Calculated properties

r²SCAN run on cubic GaN crystal with 10^15.8 magnesium atoms per cubic centimeter, grown at 1150 °C and anion share 0.8 in a hydrogen ambient of 10^−1 bar and subsequently heat-treated at 800 °C (remark: hydrogen from H2 or its compound with the anion, whichever gives it the lower chemical potential) finished: EF (T = 300 K) = 0.250 eV, acceptor ionization energy = 0.127 eV